Computed values

compound; space group; method; remark; E_mix (ref. Cu2ZnSiS4 and Cu2ZnSiSe4, both Pmn21) [meV per atom]
Cu4Zn2Si2Se7S; #6; TM; doubtful: it includes the strain energy of another functional's geometry; 0.289
Cu4Zn2Si2Se5S3; P1; optB88-vdW; doubtful: it includes the strain energy of another functional's geometry; 2.347